DFT results

(110)-oriented cubic Rb₂AgRhCl₆ surface [Fm3̄m], 7.0 Å thin film by DFT-HSE06 -> E_vac − E_CBM 4.9 eV
SnGe3 [Pmm2], (110) surface, 7.1 Å film, hydrogen-capped by DFT-HSE06 -> E_vac − E_CBM 3.3 eV
(001)-oriented tetragonal Rb₂HgGeSe₄ surface [I4̄2m], 6.9 Å thin film by DFT-HSE06 -> E_vac − E_CBM 4.9 eV
orthorhombic ordered Sn₀.₅Ge₀.₅Te [Pmc2₁], 2D form, number of layers: 2 by DFT-HSE06 (remark: doubtful: the cells may differ in a second way, such as a distortion that only some of them made, so their differences needn't come from the stated change) -> E_vac − E_CBM 3.2 eV